DFT results

crystal & space group & case & functional & core-level binding energy referenced to the VBM [eV] \\
\hline
Ba2SrWO6 & R-3 & Sr 3d5/2 core level & HSE06 & 128.63 \\
ZnCN2 & I-42d & N 1s core level & HSE06 & 395.84 \\